{"formula": "ordered GaP₀.₂₅As₀.₂₅Sb₀.₅", "sg": "P3m1, trigonal", "xc": "PET-OMat-S (machine-learned potential)", "E_f [eV atom⁻¹]": -0.20}
{"formula": "inverse spinel magnesium gallium oxide", "sg": "Imma, orthorhombic", "xc": "MN12-SX", "theoretical energy band gap [eV]": 4.78}
{"formula": "ordered PbSe₀.₈Te₀.₂", "sg": "R3̄m, rhombohedral", "case": "+2% (0001) biaxial strain", "xc": "DFT-LDA", "volume per atom [Å3/atom]": 29.1}
{"formula": "Co6SiGe2", "sg": "P-62m", "xc": "PBEsol+DMFT", "theoretical energy band gap [eV]": 0.00}
{"formula": "ordered RuGe₀.₂₅Si₀.₇₅", "sg": "R3, rhombohedral", "case": "pressurized to 2 GPa", "xc": "HISS", "theoretical lowest direct band-gap energy E_dir [eV]": 1.058}
{"formula": "Cs₂HgGeSe₄", "sg": "I4̄2m, tetragonal", "xc": "DFT (r2SCAN)", "volume per atom [Å3/atom]": 33.2}
{"formula": "La₂AgAuIn₂Ga₄", "sg": "C2, monoclinic", "case": "+1.6% (001) biaxial strain", "xc": "LDA+SOC", "N(E) within ~0.2 eV of EF [states/eV per atom]": 0.316}
{"formula": "Ag₂ZnSnSe₃S", "sg": "Cm, monoclinic", "xc": "DFT (PBEsol)", "compression modulus [GPa]": 58}